How well do first-principles methods describe Ca(H2PO2)2 (C2/c)?

Density
- calculated, r²SCAN: 2.01 g/cm³
- calculated, r2SCAN+rVV10: 2.1 g/cm³
- experiment: 2.02 g/cm³ (monoclinic)

Formation energy
- calculated, r2SCAN+rVV10: -1.636 eV/atom
- calculated, r²SCAN: -1.618 eV/atom
- experiment: -1752.7 kJ/mol, or -1.6514 eV/atom (formation enthalpy, single crystal, 298 K)